P interfacial diffusion along the coincidence boundary between Rh(111) and 3C-SiC(111) terminated by Si (4:3 surface unit cells, twist angle 30°, in-plane strain in SiC of 0.7% and 0.7%) was studied in RPBE (remark: the same calculation in r2SCAN missed its lab check; an idealized interface), where its Q = E_f + Em along [-101] (E_f = 0 if no defect must form) equals 1.76 eV, its Q = E_f + Em along [1-21] (E_f = 0 if no defect must form) equals 1.76 eV, its activation energy difference relative to bulk diffusion, along the easiest direction equals -0.14 eV and its ΔQ + E_seg for the direction of lowest activation energy, with ΔQ = Qgb − Q_bulk equals -0.77 eV. Within r²SCAN+rVV10, the etch step (*Si)(*SiH)2SiF + H2O2(g) → (*SiH)2SiF(OH) + *Si(OH) (H2O2 breaking the Si-Si back bond) on (110)-oriented silicon in which every top surface atom carries one H atom (simulation box with 1.25 nm² in-plane area) (remark: its k-points omit Γ, so the gap may be too wide) is found to have an E_HOMO (slab, before reaction, vs. vacuum) of -5.45 eV, a position of the slab's lowest empty level prior to reaction, with the vacuum level set to zero of -3.37 eV, a position of the slab's highest occupied electronic level after the step and loss of any gaseous product (vacuum level set to zero) of -5.24 eV and a lowest unoccupied orbital energy ε_LUMO of the slab relative to E_vac (post-step, any volatile product removed) of -3.14 eV. Within rev-vdW-DF2, the reaction AlI* → Al* + I* on Al-terminated NiAl(100) (remark: this method missed its lab check) is found to have an Ea from the adsorbed reactant of 0.22 eV and a saddle-point energy with respect to the gaseous reactant of -2.53 eV. the reaction Rh(acac)(CO)2* → Rh(CO)2* + acac* on Rh(211) precovered with 1.7 acac per nm² (1.78 nm² cell, acac: acetylacetonate) was studied in r²SCAN+rVV10//rev-vdW-DF2 (remark: the same calculation in rev-vdW-DF2 missed its lab check on clean surfaces' barriers; the slab's lower magnetic state isn't used), where its Ea from the adsorbed reactant equals 0.39 eV. Within DFT-r2SCAN, interstitial Cl in Ta2C in P-3m1 (another low site, Cl takes a site of C and pushes that atom out, Cl next to 6 Ta and 1 C, host C displaced off the lattice sites, 0.22 Å from the nearest ideal C site) is found to have a nearest Cl–Ta separation of 2.32 angstrom and a nearest Cl–C separation of 2.68 angstrom. Within HSE06 on r²SCAN geometries, an O atom (bonded to 3 In and 1 Ga at 1.81 to 2.62 Å) in indium gallium oxide (amorphous, 3 In per 1 Ga) (pristine, quenched model 5) (remark: such values missed their lab check; a learned potential made the glass; the sign means little, as η is near 1) is found to have a ¹⁷O quadrupole coupling C_Q (eQV_zz/h) of 2.94 MHz. B2H6 adsorbed on bare GaN(10-10) (coverage 1.01 per nm², intact) was studied in r²SCAN+rVV10 (remark: not checked against measurements; at best metastable, as a reacted form is lower in r2SCAN+rVV10), where its binding energy to the surface (negative if bound) equals -0.71 eV. Within PBE0-D3(BJ)/SMD//B3LYP-D4, the aq. reaction producing SnF₃Cl + Sn(OH)₃(NH₂) from HCl + Sn(OH)₃(NHSnF₃) (solutes in molecular (undissociated) form, 1 M in pure water, implicit solvation only) (remark: checked against only a few measurements) is found to have a reaction free energy at 25 °C of -49.8 kJ/mol. Ti on Hf's site next to Zr on Hf's site in monoclinic HfO2 in P21/c (charge -1, spin 1/2, about C1 symmetry, nucleus: Hf with 7 O at 2.05 to 2.25 Å, 3.41 Å from the atom with the most spin) was studied in DFT-HSE06 (remark: hardly checked against measurements for such a metal; the isotropic part lacks core polarization), where its ¹⁷⁷Hf A-tensor eigenvalue of smallest magnitude equals 6.92 MHz, its ¹⁷⁷Hf A-tensor eigenvalue of intermediate magnitude equals 7.24 MHz and its principal component of A(¹⁷⁷Hf) with the largest absolute value equals 7.62 MHz. Within harmonic transition-state theory on rev-vdW-DF2, CH₃N(CH₃)CHCH₂* → N(CH₃)₂* + CH₂CH* on the Ni/Si-terminated NiSi(010) surface (b < a < c) (remark: this method missed its lab check on barriers) is found to have a log10 k_fwd (s⁻¹) at 200 °C of 5.5, a log10 k_fwd (s⁻¹) at 300 °C of 6.9, a log10 k_fwd (s⁻¹) at 400 °C of 8.0, a log10 of the backward rate constant in site⁻¹ s⁻¹ at 300 °C and unit coverages of 2.1 and a log10 of the reaction probability per gas-surface collision at 300 °C of 0.0. A Zn atom (bonded to 4 O; 2.57 Å from the defect) at interstitial H (charge -1; as a hydroxyl; nearest metals Zn at 2.6 Å, Zn at 2.7 Å, In at 3.0 Å, Ga at 3.5 Å and In at 3.8 Å) in amorphous InGaZnO4 of low density (4.75 g/cm³) was studied in HSE06 on r²SCAN geometries (remark: such values missed their lab check; a learned potential made the glass; the structure isn't a minimum in HSE06; metals trap two of the electrons, and in HSE06 such forms are almost never as stable as charge +1; includes a lasting rearrangement of the glass; the sign means little, as η is near 1), where its nuclear quadrupole coupling constant C_Q of ⁶⁷Zn equals 22.0 MHz. an N vacancy in the near-interface region of Si₃N₄ on polar-face Al₀.₂₅Ga₀.₇₅N (5.3 Å into the amorphous Si3N4 from interface 2, the N face, (000-1), of Al0.25Ga0.75N against Si3N4, total charge +2, reaction: H in the N vacancy → the vacancy + H on a nearby anion) was studied in HISS + transition-state theory with a kT/h prefactor (remark: one path at one site in one model; a route with other bond changes is lower; not checked against measurements), where its log10 of the zero-point-energy-corrected forward reaction frequency in Hz (s⁻¹) at 125 °C equals -9.5 and its log10 of the zero-point-energy-corrected forward reaction frequency in Hz (s⁻¹) at 400 °C equals -0.1.